When a substitutional Ni impurity at the Nb site (12-fold site) in orthorhombic B₃Nb₂ in Cmcm (dopant: Ni, 25%) is calculated with mBEEF, the density of electronic states g(E) within roughly 0.4 eV on either side of the Fermi level is 0.348 states/eV per atom.

We ran r²SCAN+SOC on a monoclinic Se₃Ta₂(110) slab in P2₁/m (slab thickness = 8.9 Å) and found that its valence band maximum below the vacuum level is 3.7 eV.

When a neutral Al vacancy in BaSrAl4 in F-43m (24-atom cell, from the pure elements) is calculated with DFT-HSE06 (remark: doubtful: it includes the strain energy of another functional's geometry), the defect formation energy is 1.1 eV.

We ran SevenNet-l3i5 (machine-learned potential) on tetragonal Al₄Ni₂PtRu in P4mm and found that its c44 is 57.61 GPa, its Voigt-Reuss-Hill Poisson ratio ν_VRH is 0.382, its polycrystalline P-wave velocity is 5.307 km/s, its polycrystalline transverse sound velocity is 2.323 km/s and its elastic Debye temperature θ_D is 331.3 K.

We ran DFT-HSE06 on a substitutional Si impurity at the Al site in orthorhombic AlAs₂Ga₃P₂ in Amm2 (1 in every 4 substituted) and found that its computed largest energy gap near the Fermi level is 1.730 eV and its computed gap between the highest occupied and lowest unoccupied levels is 0.000 eV.

When a neutral Cu-on-In antisite in MgCuIn4 in I4/mcm (24-atom cell, from the pure elements) is calculated with DFT-HSE06 (remark: doubtful: it includes the strain energy of another functional's geometry), the defect formation energy is 0.5 eV.

We ran MACE-MPA-0 (machine-learned potential) on Co3GaAl2 in P4/mmm and found that its bulk elastic modulus is 186 GPa.

When scheelite-type O₄VY in I4₁/a is calculated with BEEF-vdW, the computed largest energy gap near the Fermi level is 2.923 eV and the computed gap between the highest occupied and lowest unoccupied levels is 2.923 eV. When O4VY (I41/amd) is measured, the optical gap is 4.0 eV (approximate absorption edge).

When a 2D sheet of hexagonal Br₂Mn in P6₃mc (number of layers: 3) is calculated with DFT-HSE06 (remark: doubtful), the valence band maximum below the vacuum level is 7.1 eV.

When a tetragonal Si₂TaZr₂(100) slab in P4/mbm (slab thickness = 6.8 Å) is calculated with DFT-r2SCAN, the E_surf is 2.7 J/m².

We ran SevenNet-0 (machine-learned potential) on a rhombohedral AlTi(101̄1) slab in R3̄m (slab thickness = 10.0 Å) and found that its E_surf is 1.3 J/m².

We ran r²SCAN+rVV10 on monoclinic Ga₄Pd₈Y in C2/m and found that its density of electronic states g(E) within roughly 0.4 eV on either side of the Fermi level is 0.389 states/eV per atom.

When a 2D sheet of monoclinic CaF₁₂Sb₂ in C2 (number of layers: 2) is calculated with rVV10, the computed E_g is 4.3 eV.

We ran r²SCAN+rVV10 on a substitutional Cu impurity at the Zn site (next to 3 Hf, 8 Ni and 3 Zn) in trigonal HfNi₃Zn₂ in P3̄m1 (1 in every 12 substituted) and found that its ΔE_sub is 0.5 eV.

When a tetragonal HfTi₂Zn₃(101) slab in P4/mmm (slab thickness = 12.0 Å) is calculated with r²SCAN+SOC (remark: doubtful: it includes the strain energy of another functional's geometry), the E_surf is 2.1 J/m².

When the (11-20) surface of BeCdSSe in P3m1 (17.1 Å film) is calculated with DFT-r2SCAN, the computed E_g is 1.8 eV.

When a substitutional Lu impurity at the Sr site in monoclinic NbO₆Sr₂V in C2/m (1 in every 6 substituted) is calculated with DFT-r2SCAN, the ΔE_sub is 0.1 eV.

When monoclinic ClCsHORb in Cm is calculated with HSEsol, the computed E_g is 4.6 eV.

When a neutral missing Ir atom in rhombohedral IrMg₄Rh₃ in R3̄m (32-atom supercell, elemental reference states) is calculated with DFT-PBEsol, the defect formation energy is 0.6 eV.

When a neutral H interstitial defect in trigonal BaIO₆Rh in P312 (27-atom supercell, elemental reference states) is calculated with DFT-PBEsol, the defect formation energy is -0.1 eV.

We ran PET-OMAD-S (machine-learned potential) on monoclinic Ba₃CuIn in C2/m and found that its bulk elastic modulus is 13 GPa.

When hexagonal AuCuPt₂ in P6₃/mmc is calculated with PET-MAD-S 1.6 (machine-learned potential), the formation energy per atom is -0.1 eV/atom.

We ran DFT-r2SCAN on triclinic Ag₃Cl₁₆Cr₃Rb₆Se₂ in P1 (pair arrangement: intermediate) (remark: doubtful: the run may have ended in a false, metastable or unconverged electronic or spin state) and found that its total magnetic moment per cell is 9 μ_B and its pair interaction energy E_int (negative values indicate attraction) is -0.407 eV.

We ran DFT-PBEsol on a substitutional Ge impurity at the Si site (site 5 of 5) in orthorhombic ordered Sn₀.₁₂₅Si₀.₈₇₅C in Pmm2 (dopant: Ge, 14.3%) and found that its computed largest energy gap near the Fermi level is 1.024 eV and its computed gap between the highest occupied and lowest unoccupied levels is 1.024 eV.

We ran r²SCAN+D3(BJ) on a tetragonal GaGeIr₂La(100) slab in P4/nmm (slab thickness = 10.5 Å) and found that its work function is 3.8 eV.

When triclinic Cd₃Cl₈K₃O in P1 (pair arrangement: intermediate) is calculated with DFT-PBEsol, the minimum distance between the two oxygen atoms is 3.592 Å.

We ran DFT-r2SCAN on a tetragonal Ag₂BaGaGe(100) slab in P4/nmm (slab thickness = 9.1 Å) and found that its work function is 3.6 eV.

When a neutral missing S atom (site 2 of 3) in rhombohedral CdS₃Se₃Zn₅ in R3 (24-atom supercell, elemental reference states) is calculated with DFT-PBEsol, the defect formation energy is 3.7 eV.

We ran r²SCAN+rVV10 on orthorhombic MoTe₈V₂W in Pmm2 (remark: doubtful: the average over energy may be far from the value at the Fermi level itself, and can even change the other way) and found that its spin polarisation near the Fermi level is -22.02 %.

When a neutral C interstitial defect in orthorhombic Ta₃W₁₃ in Amm2 (32-atom supercell, Ta-rich conditions) is calculated with DFT-PBEsol, the defect formation energy is 1.3 eV.

When a neutral La vacancy in SrLaCoH6 in F-43m (36-atom cell) is calculated with DFT-r2SCAN (remark: doubtful), the total magnetic moment per cell is 5 μ_B.

When a substitutional F impurity at the N site in rock-salt CrN in Fm3̄m (1 in every 16 substituted) is calculated with DFT-PBEsol (remark: not the ground state; doubtful), the total magnetic moment per cell is 29 μ_B and the largest local magnetic moment (spin contribution) is 2.090 μ_B.